Compound & Symmetry & Case & Theory & Remark & Enthalpy of formation [eV/atom] \\
\hline
ordered Hg$_{0.5}$Cd$_{0.5}$Se & I-42d & - & optB88-vdW & doubtful: it includes the strain energy of another functional's geometry & -0.3 \\
AgAs2CuS2 & Pmc21, #26 & 1/1 superlattice & DFT (LDA) & doubtful: it includes the strain energy of another functional's geometry & -0.1 \\